Calculated properties

compound; symmetry; case; functional; remark; Ta-rich equilibrium activation enthalpy of diffusion via V_Ta, with its most stable site as the zero of energy [eV]; equilibrium activation energy Q for diffusion via Ta vacancies in the N-rich limit, measured from its lowest-energy site [eV]
TaN; P-6m2; dissolved Ir, rich limits set by the pure elements or spontaneous vacancies, ignoring other compounds; optB86b-vdW on r2SCAN geometries; "the same calculation in r2SCAN missed its lab check; may not be converged with the cell's size; this route is in doubt"; 5.99; 3.32